Simulation summary

- La4GaSb in C2/c: GGA-PBEsol lowest optical phonon at the zone centre (negative if imaginary) 39.56 cm⁻¹
- Hf3NbCN2 in Imm2: GGA-PBEsol lowest optical phonon at the zone centre (negative if imaginary) 127.2 cm⁻¹
- LiMgH3 in R-3: GGA-PBEsol lowest optical phonon at the zone centre (negative if imaginary) 181.6 cm⁻¹, mean electronic relative permittivity 4.123, long-wavelength refractive index (mean over directions) 2.031, birefringence (extraordinary less ordinary index) -0.003
- Fe3Al2B2 in Cmmm: SevenNet-0 (machine-learned potential) lowest optical phonon at the zone centre (negative if imaginary) 128.1 cm⁻¹
- Rh4CoAl5 in P4/mmm: SevenNet-0 (machine-learned potential) lowest optical phonon at the zone centre (negative if imaginary) 58.60 cm⁻¹
- MoIr8 in I4/mmm: GGA-PBEsol lowest optical phonon at the zone centre (negative if imaginary) 112.7 cm⁻¹
- Zr3RhNi2Ga3 in P-62m: MACE-MPA-0 (machine-learned potential) lowest optical phonon at the zone centre (negative if imaginary) 115.2 cm⁻¹
- Co5Ge3 in P63/mcm: GGA-PBEsol lowest optical phonon at the zone centre (negative if imaginary) 37.82 cm⁻¹
- Lu2S2Te in Immm: GGA-PBEsol lowest optical phonon at the zone centre (negative if imaginary) 34.33 cm⁻¹
- Mg2Sn2GeO8 in C2/m: rigid-ion Morse (force field) lowest optical phonon at the zone centre (negative if imaginary) 81.26 cm⁻¹
- Cd2SnBr6 in C2/m: PET-MAD-S 1.6+D3(BJ) (machine-learned potential) lowest optical phonon at the zone centre (negative if imaginary) 21.57 cm⁻¹
- RbSrCl3 in Pnma: PET-OMat-S (machine-learned potential) lowest optical phonon at the zone centre (negative if imaginary) 24.83 cm⁻¹
- Sc2FeCo3 in P63/mmc: r2SCAN meta-GGA (remark: doubtful) lowest optical phonon at the zone centre (negative if imaginary) 72.03 cm⁻¹
- AuAg4Al in Cmmm: WC lowest optical phonon at the zone centre (negative if imaginary) 71.87 cm⁻¹
- ZrAuIn in P63/mmc: SevenNet-0 (machine-learned potential) lowest optical phonon at the zone centre (negative if imaginary) 26.32 cm⁻¹
- Co2Ni7 in P-31m: MACE-MPA-0 (machine-learned potential) lowest optical phonon at the zone centre (negative if imaginary) 121.9 cm⁻¹